DFT results

The Te_P-H_i associate in GaP (gallium(III) phosphide) was studied in HSE06, where its pairing energy ((Te_P-H_i)^{×} from Te_P^{•} + H_i′, isolated defects minus complex) equals 0.90 eV.
Within r2SCAN+rVV10, the (010) face of orthorhombic S1 Se2 Y2 (space group Immm, No. 71) (S1 Se2 Y2-terminated, with S1 Se2 Y2 beneath) is found to have a surface relaxation Δz of the outer Y atoms (relative to the slab center, outward positive) of -0.15 angstrom, a surface relaxation Δz of the outer Se atoms (relative to the slab center, outward positive) of 0.05 angstrom and a surface relaxation Δz of the outer S atoms (relative to the slab center, outward positive) of 0.30 angstrom.
Within HSE06, monoclinic I4 Mn1 Sn1 (space group C2/m, No. 12) is found to have a calculated single-layer band gap of 2.89 eV.
Within r2SCAN, the (10-1) surface of ZrTiO4 (space group P2/c) (ending in O over ZrTiO2) is found to have an occupied surface-state energy referenced to the valence band top of 0.54 eV and a direction-averaged surface stress (tensile positive) of 1.6 N/m.